Calculations on Pt$_3$CaO$_6$(021) (Immm) with r2SCAN meta-GGA yield a surface energy of 1.1 J/m2.